DFT results

At the r2SCAN+rVV10 with HSE06 band edges level, the SrBiO₃ (10-1)/InAs (110) heterointerface shows a VBM of SrBiO₃ relative to InAs of -0.524 eV and a CBM of SrBiO₃ relative to InAs of 0.276 eV. At the r2SCAN+rVV10 with HSE06 band edges level, F-43m ZnS(110) on C2/m Zn2V2O7(021) shows a VBM of ZnS relative to Zn₂V₂O₇ of 1.83 eV and a CBM of ZnS relative to Zn₂V₂O₇ of 1.78 eV. According to r2SCAN+rVV10 with HSE06 band edges, the Cu₂ZnGeS₄ (001)/cubic ZnS (100) heterointerface has a VBM of Cu₂ZnGeS₄ relative to ZnS of 0.138 eV and a CBM of Cu₂ZnGeS₄ relative to ZnS of -1.60 eV. According to r2SCAN+rVV10 with HSE06 band edges, the Na₂PtO₂ (001)/cubic ZnS (110) heterointerface has a VBM of Na₂PtO₂ relative to ZnS of 2.59 eV and a CBM of Na₂PtO₂ relative to ZnS of 2.37 eV. According to r2SCAN+rVV10 with HSE06 band edges, R-3 BiI3(0001) on R-3m Bi2Te3(0001) has a VBM of BiI₃ relative to Bi₂Te₃ of -1.36 eV and a CBM of BiI₃ relative to Bi₂Te₃ of 0.383 eV. According to r2SCAN+rVV10 with HSE06 band edges, R-3m LaSb5O12(10-14) on P-4m2 AlGaAs2(100) [zincblende (110)] has a VBM of LaSb₅O₁₂ relative to AlGaAs₂ of -2.98 eV and a CBM of LaSb₅O₁₂ relative to AlGaAs₂ of -0.0263 eV. At the r2SCAN+rVV10 with HSE06 band edges level, the CaS (100)/zinc-blende BN (100) heterointerface shows a VBM of CaS relative to BN of -0.591 eV and a CBM of CaS relative to BN of -2.99 eV. At the r2SCAN+rVV10 with HSE06 band edges level, Fd-3m Si(110) on R-3m AgInO2(01-12) shows a VBM of Si relative to AgInO₂ of 1.44 eV and a CBM of Si relative to AgInO₂ of 0.939 eV. At the r2SCAN+rVV10 with HSE06 band edges level, the TiS₃ (10-1)/GaP (110) heterointerface shows a VBM of TiS₃ relative to GaP of 0.590 eV and a CBM of TiS₃ relative to GaP of -0.536 eV. At the r2SCAN+rVV10 with HSE06 band edges level, the AgSbF₆ (100)/cubic GaN (100) heterointerface shows a VBM of AgSbF₆ relative to GaN of -2.43 eV and a CBM of AgSbF₆ relative to GaN of -2.10 eV. According to r2SCAN+rVV10 with HSE06 band edges, the Au₂O₃ (110)/Ge (110) heterointerface, lattice match 2 has a VBM of Au₂O₃ relative to Ge of -1.63 eV and a CBM of Au₂O₃ relative to Ge of 0.198 eV. At the r2SCAN+rVV10 with HSE06 band edges level, the CdP₂ (100)/tetragonal BaTiO₃ (110) heterointerface shows a VBM of CdP₂ relative to BaTiO₃ of 2.42 eV and a CBM of CdP₂ relative to BaTiO₃ of 1.25 eV. At the r2SCAN+rVV10 with HSE06 band edges level, Cm AlGa3N4(010) [wurtzite (11-20)] on F-43m AlAs(110) shows a VBM of AlGa₃N₄ relative to AlAs of -1.16 eV and a CBM of AlGa₃N₄ relative to AlAs of 0.588 eV. At the r2SCAN+rVV10 with HSE06 band edges level, the SrZn₂P₂ (0001)/La₂TiO₅ (001) heterointerface shows a VBM of SrZn₂P₂ relative to La₂TiO₅ of 2.90 eV and a CBM of SrZn₂P₂ relative to La₂TiO₅ of -0.748 eV. At the r2SCAN+rVV10 with HSE06 band edges level, the KLuS₂ (10-14)/GaAs (110) heterointerface shows a VBM of KLuS₂ relative to GaAs of -1.47 eV and a CBM of KLuS₂ relative to GaAs of 0.510 eV. At the r2SCAN+rVV10 with HSE06 band edges level, the LiCl (100)/SrO₂ (001) heterointerface shows a VBM of LiCl relative to SrO₂ of -1.14 eV and a CBM of LiCl relative to SrO₂ of 2.05 eV. According to r2SCAN+rVV10 with HSE06 band edges, the GdGaO₃ (100)/cubic ZnS (110) heterointerface (remark: 4f levels left out) has a VBM of GdGaO₃ relative to ZnS of -2.18 eV and a CBM of GdGaO₃ relative to ZnS of 0.244 eV. At the r2SCAN+rVV10 with HSE06 band edges level, the cubic CdS (110)/CdSiAs₂ (101) heterointerface shows a VBM of CdS relative to CdSiAs₂ of -1.16 eV and a CBM of CdS relative to CdSiAs₂ of -0.501 eV. According to r2SCAN+rVV10 with HSE06 band edges, the KMgF₃ (110)/ScAlN₂ (110) [wurtzite (10-10)] heterointerface has a VBM of KMgF₃ relative to ScAlN₂ of -5.70 eV and a CBM of KMgF₃ relative to ScAlN₂ of -0.108 eV. At the r2SCAN+rVV10 with HSE06 band edges level, the MoO₃ (100)/Ba₃In₂O₆ (001) heterointerface shows a VBM of MoO₃ relative to Ba₃In₂O₆ of -1.84 eV and a CBM of MoO₃ relative to Ba₃In₂O₆ of -0.751 eV. At the r2SCAN+rVV10 with HSE06 band edges level, Pnma P2O5(100) on R-3c Al2O3(01-12) shows a VBM of P₂O₅ relative to Al₂O₃ of -3.42 eV and a CBM of P₂O₅ relative to Al₂O₃ of -4.01 eV. According to r2SCAN+rVV10 with HSE06 band edges, the CaO₂ (001)/SrZnO₂ (101) heterointerface has a VBM of CaO₂ relative to SrZnO₂ of -0.0189 eV and a CBM of CaO₂ relative to SrZnO₂ of 1.24 eV. At the r2SCAN+rVV10 with HSE06 band edges level, the KHoS₂ (0001)/TlF₃ (101) heterointerface (remark: 4f levels left out) shows a VBM of KHoS₂ relative to TlF₃ of 3.77 eV and a CBM of KHoS₂ relative to TlF₃ of 3.71 eV. At the r2SCAN+rVV10 with HSE06 band edges level, the NaMgF₃ (010)/Rh₂O₃ (100) heterointerface, lattice match 2 shows a VBM of NaMgF₃ relative to Rh₂O₃ of -3.66 eV and a CBM of NaMgF₃ relative to Rh₂O₃ of 3.39 eV. At the r2SCAN+rVV10 with HSE06 band edges level, the Ho₂O₃ (110)/MgO (100) heterointerface (remark: 4f levels left out) shows a VBM of Ho₂O₃ relative to MgO of 0.0375 eV and a CBM of Ho₂O₃ relative to MgO of -1.12 eV. According to r2SCAN+rVV10 with HSE06 band edges, I4/mmm Sr2TiO4(001) on F-43m AlP(100) has a VBM of Sr₂TiO₄ relative to AlP of -2.34 eV and a CBM of Sr₂TiO₄ relative to AlP of -1.07 eV. According to r2SCAN+rVV10 with HSE06 band edges, the hexagonal BN (0001)/CuNbO₃ (111) heterointerface has a VBM of BN relative to CuNbO₃ of 0.0270 eV and a CBM of BN relative to CuNbO₃ of 3.30 eV. According to r2SCAN+rVV10 with HSE06 band edges, the Rb₂S₃ (010)/ZnGa₂S₄ (100) heterointerface has a VBM of Rb₂S₃ relative to ZnGa₂S₄ of 0.833 eV and a CBM of Rb₂S₃ relative to ZnGa₂S₄ of -0.344 eV. According to r2SCAN+rVV10 with HSE06 band edges, Pm-3m SrTiO3(100) on F-43m LiZnP(110), fit 2 has a VBM of SrTiO₃ relative to LiZnP of -2.85 eV and a CBM of SrTiO₃ relative to LiZnP of -1.36 eV. At the r2SCAN+rVV10 with HSE06 band edges level, the LaOF (100)/trigonal SiO₂ (01-11) heterointerface shows a VBM of LaOF relative to SiO₂ of 1.57 eV and a CBM of LaOF relative to SiO₂ of 0.102 eV. At the r2SCAN+rVV10 with HSE06 band edges level, the CuAlS₂ (110)/YBO₃ (100) heterointerface shows a VBM of CuAlS₂ relative to YBO₃ of 3.18 eV and a CBM of CuAlS₂ relative to YBO₃ of -0.806 eV. At the r2SCAN+rVV10 with HSE06 band edges level, the BeTe (100)/BaCu₂O₂ (001) heterointerface, lattice match 2 shows a VBM of BeTe relative to BaCu₂O₂ of 1.00 eV and a CBM of BeTe relative to BaCu₂O₂ of 0.800 eV.